First-principles data

[HSE06] intermetallic HfIrCoIn (#216), (110) surface, thickness t = 9.0 Å: computed band gap = 0.00 eV
[mBEEF] PdCd (P4/mmm): density of states within about 0.2 eV of the Fermi level = 0.241 states/eV per atom, mean Fermi velocity = 11.32 10⁵ m/s
[r2SCAN+rVV10] titanium tungsten chromium nitride TiWCr2N2 (#99), sulfur-on-nitrogen substitution (S_N) (next to 1 Cr, 1 Ti and 4 W), 1 of 8 replaced: density of states within about 0.4 eV of the Fermi level = 0.461 states/eV per atom
[r2SCAN+rVV10] indium manganese zirconium sulfide In2MnZr2S6 (#12) (remark: not the ground state; doubtful): mean electron effective mass = 0.65 electron masses
[SevenNet-0 (machine-learned potential)] intermetallic Ca2Pd5PtAl4 (#65) (remark: doubtful: the cell and its end members may not have kept one structure): energy of mixing from CaPt3Al2 and CaPd3Al2 in the P6/mmm structure = -4.942 meV/atom
[HSE06] Bi2Sb2S3Se3, Si substituting for Sb (6-fold site) in a sheet, 1 in 12 (remark: doubtful): net spin moment of the cell = 1 μB
[HSE06] cobalt tin fluoride CoSnF6 (#148), (10-10) surface, thickness t = 4.5 Å: largest spin moment on one atom = 2.711 μB
[HSEsol] Heusler VRu2Ga, neutral gallium antisite on the vanadium site (Ga_V), 32-atom supercell: density of states within about 0.4 eV of the Fermi level = 0.245 states/eV per atom
[r2SCAN] intermetallic TiTaMo2Co12 (#187), neutral tantalum antisite on the molybdenum site (Ta_Mo), 48-atom simulation cell, with respect to the elemental phases: formation energy = -0.79 eV
[r2SCAN+rVV10] Ni3In4 (C2/m), (110) surface, 3.9 Å film (remark: doubtful: it includes the strain energy of another functional's geometry): surface energy = 1.34 J/m²
[HSE06] CaCO3 (#2), (001) surface, thickness t = 12.5 Å: surface energy = 0.36 J/m² [observed: CaCO3 (R-3c): surface energy 0.23 J/m² (experimental)]
[r2SCAN-L] SnGeSe2S (#4): computed band gap = 1.15 eV